| formula | case | functional | remark | E$_{vac}$(P+ face) − E$_{vac}$(P− face) [eV] |
|---|---|---|---|---|
| a free-standing (001) film of 3 cation layers cut from polar orthorhombic (Pca21) ZrO2 | polar axis c, bare | PBEsol on r²SCAN+rVV10 geometries | not checked against measurements; it may have no barrier to the lower form; only metastable | -2.05 |
| polar o-phase (Pca21) Hf$_{0.5}$Zr$_{0.5}$O$_{2}$ (001) film with 6 layers of metal ions and vacuum on both sides | each surface takes up 2 H$_{2}$O per 26 Å² cell, polar direction c, Hf and Zr ordered in alternate layers, face polarities refer to the film as cut | PBEsol on r²SCAN+rVV10 geometries | not checked against measurements; the film left that phase as it relaxed, and what it became depends on the search; sensitive to the arrangement of H | -0.43 |
| unsupported w-ZnO(0001) film (P6_3mc, 6 cation layers) | pristine surface | r²SCAN+rVV10 | not checked against measurements; the relaxation didn't fully converge; unsure, as the film's gap is nearly or fully closed in r2SCAN+rVV10; it may have no barrier to the lower form; only metastable | -3.80 |